DFT results

Task: estimate the r2SCAN+rVV10 result for Mg6InBi5 (P-1).
Answer: states at Fermi level with spin-orbit coupling 0.32 per eV per atom

Task: estimate the r2SCAN meta-GGA result for Sr$_{2}$Rh$_{4}$IrSn$_{3}$ (P$\bar{4}$m2, #115).
Answer: states at Fermi level with spin-orbit coupling 0.63 per eV per atom

Task: estimate the r2SCAN meta-GGA result for ScHf$_{5}$N$_{6}$ (C2/m, #12).
Answer: states at Fermi level with spin-orbit coupling 0.27 per eV per atom and cohesive energy with spin-orbit coupling 7.20 eV/atom

Task: estimate the r2SCAN+rVV10 result for K3Cr2HfSe6 (C2/m).
Answer: states at Fermi level with spin-orbit coupling 0.48 per eV per atom

Task: estimate the r2SCAN+rVV10 result for LaYSb (I4/mmm).
Answer: states at Fermi level with spin-orbit coupling 0.77 per eV per atom

Task: estimate the r2SCAN meta-GGA result for Nb$_{3}$WMo$_{6}$ (P2$_{1}$/m, #11).
Answer: states at Fermi level with spin-orbit coupling 0.43 per eV per atom

Task: estimate the r2SCAN+rVV10 result for CsIr$_{2}$Sb$_{2}$ (I4/mmm, #139).
Answer: states at Fermi level with spin-orbit coupling 0.29 per eV per atom

Q: What does r2SCAN+rVV10 give for La8Bi5Te (I-4)?
A: The states at Fermi level with spin-orbit coupling is 0.97 per eV per atom.